DFT results

Within LDA on r²SCAN+rVV10 geometries, an unsupported 6-cation-layer (011) slab cleaved from ferroelectric o-Hf₀.₅Zr₀.₅O₂ (Pca21) (spontaneous polarization along c, Hf/Zr/Hf/Zr plane sequence, 1 OH⁻/37 Å² added to the + face, 1 H⁺/37 Å² to the − face) (remark: not checked against measurements; the bare film is only metastable) is found to have an E_ads per charge pair put on the faces of the bare film by taking up H₂O (negative if favourable) of -3.408 eV.
an unsupported 8-cation-layer (101) slab cleaved from ferroelectric o-ZrO₂ (Pca21) (polar axis along c, N substituted for O on the positive face and F for O on the negative face, 1 of each per 37 Å² cell) was studied in PBEsol on r²SCAN+rVV10 geometries (remark: not checked against measurements; the bare film is only metastable), where its energy change from the bare film (per pair of charges put on the faces, taking up HF and NH3 and giving off H2O, negative if favorable) equals -0.531 eV.